Simulation summary

Within DFT-PBEsol, aluminum indium arsenide (Al7InAs8) [P-3m1] is found to have a density of states within about 0.4 eV of the Fermi level of 0.266 states/eV per atom.

Within HISS, MgCoNi3O8 [R-3m] (+1.5% biaxial strain in the (11-20) plane) is found to have a volume of 10.1 Å³ per atom.

Within DFT-HSE06, AgSc4AlSe8 [P-42m] (+1.2% uniaxial strain along [100]) is found to have a calculated smallest direct gap of 2.602 eV, an energy relative to the unstrained cell of 0.207 meV/atom and a uniaxial stress, positive in tension of 0.206 GPa.

Al4P3Bi [I-42m] (on the lattice of Ga4P3Bi) was studied in DFT-r2SCAN, where its calculated smallest direct gap equals 1.329 eV.

Within DFT-r2SCAN, In3AlNAs3 [P3m1] (+1.2% biaxial strain in the (0001) plane) is found to have a lattice constant a of 4.091 Å, a lattice constant c of 13.24 Å, a density of 5.280 g/cm³, a mean distance to the nearest neighbour of 2.413 Å, a longest distance from In to its first shell of neighbours of 2.658 Å and a strain normal to the (0001) plane of -0.667 %.

Within MVS, C8H4As2 [P21/c] is found to have a calculated band gap of 0.00 eV.

Within BLYP, the Ta-V-Rh compound Ta2V3Rh [R-3m] is found to have a lowest optical phonon at the zone centre (negative if imaginary) of 112.8 cm⁻¹.

HfSi2O6 [C222] was studied in MACE-MPA-0 (machine-learned potential), where its volume equals 17.1 Å³ per atom.

Within PET-OMat-S (machine-learned potential), NbPd4Au3 [I4/mmm] is found to have an elastic Debye temperature of 253.4 K.

Within DFT-PBEsol, vanadium chromium boride (VCrB2) [Amm2] is found to have a volume of 8.5 Å³ per atom.

Within DFT-r2SCAN, the Zr-Ta-Mo compound ZrTa4Mo [Amm2] (+3% biaxial strain in the (010) plane) is found to have a density of states within about 0.2 eV of the Fermi level of 1.168 states/eV per atom, an energy relative to the unstrained cell of 17.52 meV/atom and a mean in-plane stress, positive in tension of 4.787 GPa.

Within DFT-HSE06, the Ba-Zn-Al-Ga compound BaZnAlGa2 [Imm2] is found to have an elastic Debye temperature of 302.3 K.

Within DFT-HSE06, zirconium cobalt germanide (ZrCoGe) [P63/mmc] (remark: doubtful: it includes the strain energy of another functional's geometry) is found to have an energy of formation of -0.43 eV per atom.

Within DFT-HSE06, the Cu-Zn-Al compound Cu4ZnAl [C2/m] is found to have a volume of 12.7 Å³ per atom.

MgCdO2 [P4/mmm] was studied in DFT-PBEsol, where its elastic constant C33 equals 241.0 GPa, its elastic constant C44 equals 72.58 GPa, its Poisson's ratio (Hill average) equals 0.297, its longitudinal speed of sound in a polycrystal equals 6.365 km/s, its transverse speed of sound in a polycrystal equals 3.417 km/s and its elastic Debye temperature equals 502.0 K.

FeGaI6 [Cm] (at 1 GPa) was studied in rev-vdW-DF2, where its net moment equals 0.62 μB per atom.

Rb2CdSnTe4 [I-42m] was studied in DFT-r2SCAN, where its lowest optical phonon at the zone centre (negative if imaginary) equals 41.72 cm⁻¹.

Within DFT-PBEsol, BAl3SbAs3 [P3m1] is found to have an energy of formation of -0.01 eV per atom.

Within DFT-PBEsol, CuAgSbO3 [Pc] (at 5 GPa) is found to have a mean electron mass of 1.79 electron masses.

Within DFT (LDA), the Hf-Rh-Hg compound Hf2RhHg3 [P4mm] is found to have a density of states within about 0.2 eV of the Fermi level of 0.581 states/eV per atom.

A sheet of CeNI was studied in PBEsol+SOC, where its calculated smallest direct gap equals 0.992 eV.

AlB2-type CrB2 [P6/mmm] (+2% biaxial strain in the (0001) plane, other dimensions held) was studied in vdW-DF2 (remark: doubtful), where its energy relative to the unstrained cell equals 11.62 meV/atom and its mean in-plane stress, positive in tension equals 11.14 GPa.

Within DFT-r2SCAN, the Nb-Ir-Co compound NbIr2Co [P4/mmm] is found to have a density of 15.97 g/cm³, a mean distance to the nearest neighbour of 2.692 Å, a lattice constant a of 3.847 Å, a lattice constant c of 3.766 Å and a shortest distance from Ir to another atom of 2.692 Å.

Within DFT-PBEsol, a freestanding sheet of Sn4Se3Te (+0.75% biaxial strain in its plane) is found to have a calculated band gap of 0.62 eV.